We ran DFT (r2SCAN) on Ni3BeGa2 (P4/mmm) and found that its K_0 is 183 GPa.
We ran r2SCAN+rVV10 on NaSbO2(OH)2 (Pnc2) and found that its K_0 is 89 GPa.
We ran r2SCAN+U on NaCoVSiO6 (C2) and found that its formation enthalpy is -2.38 eV/atom.
When SrEuCo4As4 (Cmmm) is calculated with DFT (r2SCAN), the magnetic moment per atom is 1.01 μB/atom.
We ran DFT (r2SCAN) on CsRb2Ag3Sb2 (R-3m) (NSP calculation) and found that its atomic volume is 34.9 Å³/atom.
We ran r2SCAN linear response, Monte Carlo on NiO (Fm-3m) and found that its T_N (linear response) is 436 K. When it is measured, the Néel temperature is 250 °C (approximate).
We ran PBEsol+U+V (U and V by linear response) on Mn7O8 (Fm-3m) (element: Mn) and found that its largest magnetic moment on any atom calculated with PBEsol+U+V is 4.26 μ_B.
We ran r2SCAN+rVV10 on Nb9O18I10 (C2/m) and found that its K_0 is 21 GPa.
We ran r2SCAN+U on CoFeF6 (P-1) and found that its atomic volume is 12.7 Å³/atom.
When Gd2PtAl6Si4 (R-3m) is calculated with DFT (PBE), the density is 5.05 g cm⁻³, the signed distance to the hull of all other phases (positive above) is -11 meV/atom, the cohesive energy is 4.51 eV/atom and the DOS(E_F) is 0.29 per eV per atom.
We ran DFT (r2SCAN) on RhIr3GeSi3 (Pm) (NSP calculation) and found that its shear modulus is 87 GPa and its Young's modulus is 229 GPa.
We ran DFT (r2SCAN) on NaAlSiO4 (I-4) and found that its bulk modulus B is 62 GPa, its shear modulus is 36 GPa and its Young's modulus is 90 GPa. When NaAlSiO4 (calcium ferrite type, Pnma) is measured, the bulk modulus is 185 GPa (third-order Birch-Murnaghan fit, K0 and K0' both refined, X-ray diffraction). When NaAlSiO4 (nepheline, P63) is measured, the shear modulus is 28.2 GPa (natural mineral, Southeast Tuva) and the Young's modulus is 70.1 GPa (natural mineral, Southeast Tuva).
We ran DFT (r2SCAN) on Rb2Sr(O2)2 (Fddd) and found that its magnetic moment per atom is 0.00 μB/atom.
We ran DFT (PBE) on YHSe (P63/mmc) and found that its density is 5.57 g cm⁻³, its signed distance to the hull of all other phases (positive above) is 31 meV/atom and its cohesive energy is 4.45 eV/atom.
We ran DFT (r2SCAN) on GdPdAu6 (Fm-3m) (remark: the magnetic order is undecided) and found that its largest atom-resolved magnetic moment is 7.05 μ_B, its saturation magnetic polarisation J_s is 0.58 T, its absolute spin polarisation at the Fermi level is 4 % and its energy of the lowest non-ferromagnetic order relative to the ferromagnetic state is 3 meV per magnetic atom.
We ran DFT (r2SCAN) on WCl4 (C2/m) and found that its atomic volume is 24.8 Å³/atom.
We ran r2SCAN+rVV10 on ScAlCO (P-3m1) and found that its computed volume deformation potential a_V of the bandgap is 0.64 eV, its band gap pressure coefficient is -3.4 meV per GPa and its computed derivative of the smallest direct bandgap with respect to ln V is -0.73 eV.
We ran r2SCAN with independent particles and HSE06's gap, at long wavelengths on Sr2CoH5 (P4/nmm) (gap: HSE06, wavelength: 589, thickness: 500) and found that its independent-particle refractive index in the long-wavelength limit is 2.55 and its static birefringence Δn (IPA) is 0.346.
We ran DFT (r2SCAN) on Ti6Ni8Be15 (Fm-3m) and found that its density is 5.00 g cm⁻³, its signed distance to the hull of all other phases (positive above) is 7 meV/atom, its cohesive energy is 4.63 eV/atom and its DOS(E_F) is 0.56 per eV per atom.
We ran DFT (r2SCAN) on Zr5BeSb3 (P63/mcm) and found that its density is 7.51 g cm⁻³, its cohesive energy is 5.23 eV/atom and its DOS(E_F) is 0.377 per eV per atom.
We ran PBE0 on Sr2HfGeO6 (I4/m) and found that its computed direct gap E_g^dir is 7.24 eV and its density is 7.07 g cm⁻³.
We ran DD-r2SCANH with spin-orbit coupling on CsNaCdO2 (C2/m) and found that its DD-r2SCANH minimum direct gap minus fundamental gap is 0.05 eV.
We ran DFT (PBE) on LiYF4 (Cmcm) and found that its density is 3.39 g cm⁻³, its signed distance to the hull of all other phases (positive above) is 110 meV/atom and its cohesive energy is 5.39 eV/atom. When LiYF4 (I41/a) is measured, the density is 3.968 g/cm³.
When BaCuGa3N4 (Cm) is calculated with DFT (r2SCAN), the atomic volume is 12.9 Å³/atom.
We ran r2SCAN+U on rhombohedral HgMnO3 and found that its computed energy gap is 0.35 eV.
We ran r2SCAN+rVV10 on MoTe (P63/m) and found that its magnetic moment per atom is 0.00 μB/atom.
We ran DFT (r2SCAN) on PuTc2O7 (Cmc21) (remark: the magnetic order is undecided) and found that its largest atom-resolved magnetic moment is 3.79 μ_B, its saturation magnetic polarisation J_s is 0.37 T, its absolute spin polarisation at the Fermi level is 82 % and its energy of the lowest non-ferromagnetic order relative to the ferromagnetic state is 0.0 meV per magnetic atom.
When Na2CdSe2 (P21/c) is calculated with r2SCAN+rVV10, the formation enthalpy is -1.08 eV/atom.
When LiTaW2B6 (P-1) is calculated with DFT (PBE), the density is 10.94 g cm⁻³, the cohesive energy is 6.86 eV/atom and the DOS(E_F) is 0.19 per eV per atom.
We ran DFT (PBEsol) on AgAuS (Pbcm) and found that its density is 7.98 g cm⁻³. As measured, AgAuS (petrovskaite) has a density of 9.44 g/cm³ (X-ray density).
When Rb2AgBiBr6 (Fm-3m) is calculated with DFT (r2SCAN), the density is 4.47 g cm⁻³, the signed distance to the hull of all other phases (positive above) is 19 meV/atom and the cohesive energy is 2.71 eV/atom.
When HgI2 (I-43m) is calculated with DFT (r2SCAN), the formation enthalpy is -0.34 eV/atom. When HgI2 (red, P42/nmc) is measured, the formation enthalpy is -105 kJ/mol (298.15 K).